| crystal | space group | system | method | remark | isotropic part of the ¹¹⁵In hyperfine interaction [MHz] | b(¹¹⁵In) (A∥ = a + 2b) [MHz] |
|---|---|---|---|---|---|---|
| zinc-blende indium monophosphide | - | P vacancy defect next to P-site Se (Vac(P)–Se(P)), charge +1, spin 1/2, about C1 symmetry, nucleus: In with 3 P at 2.55 to 2.60 Å and 1 In at 3.14 Å, with the most spin | PBEsol on HSE06 geometries | this charge is never the stable one; the isotropic part lacks core polarization | 1402 | 60.8 |
| bixbyite diindium trioxide | Ia-3, No. 206 | In-site Sn next to O-site N (Sn(In)–N(O)), charge +1, spin 1/2, on the In site with 6 O at a mean 2.18 Å, about C1 symmetry, nucleus: In with 5 O at 2.16 to 2.23 Å and 1 N at 2.17 Å, 2.17 Å from the atom with the most spin | DD-PBE0 on HSE06 geometries | the isotropic part lacks core polarization | -163 | -0.84 |
| indium gallium zinc oxide (InGaZnO4) | P2/m, No. 10 | In-site W next to Zn-site Li (W(In)–Li(Zn)), Ga and Zn ordered in rows, charge 0, spin 1, on the In site with 6 O at a mean 2.19 Å, about C1 symmetry, nucleus: In with 6 O at 2.14 to 2.24 Å, 3.35 Å from the atom with the most spin | DD-PBE0 on HSE06 geometries | sensitive to the k-mesh; the isotropic part lacks core polarization | 231 | 2.49 |